Calculated properties

| formula | case | functional | remark | ΔΔE_TS (covered − clean, each vs. gas phase) [eV] |
|---|---|---|---|---|
| reaction Co(iPr-amd)2* → Co(CH3CH(CH3)NC(CH2)NCH(CH3)CH3)(iPr-amd)* + H* on Si-terminated CoSi2(111) precovered with 2.0 N(CH3)2 per nm² | 1.49 nm² cell, iPr-amd: N,N'-diisopropylacetamidinate | rev-vdW-DF2 | this method missed its lab check on clean surfaces' barriers; the clean surface was searched harder than the layer; it binds differently on the clean surface | 1.56 |
| reaction Rh(acac)(cod)* → Rh(CH3C(O)CHC(CH2)O)(cod)* + H* on Rh(211) precovered with 4.5 Si per nm² | 1.78 nm² cell, acac: acetylacetonate, cod: 1,5-cyclooctadiene | optB88-vdW//rev-vdW-DF2 | the same calculation in rev-vdW-DF2 missed its lab check on clean surfaces' barriers; the clean surface was searched harder than the layer; it binds differently on the clean surface | 0.50 |
| reaction Ni(dmap)2* → Ni(CH3N(CH3)CH2C(CH3)O)(dmap)* + H* on Ni/Si-terminated NiSi(111) precovered with 1.3 dmap per nm² | 1.54 nm² cell, dmap: 1-dimethylamino-2-propoxide | rev-vdW-DF2 | this method missed its lab check on clean surfaces' barriers; the barrier may be far too high, as the path may not begin at the reactant's lowest pose; the clean surface was searched harder than the layer | 0.70 |
| decomposition of surface-bound CH3OH to surface-bound CH3O and H on Ru(0001) with 2.9 coadsorbed CH2CHCH2 per nm² | periodic surface cell of 1.02 square nanometres | RPBE//rev-vdW-DF2 | it binds differently on the clean surface | 0.25 |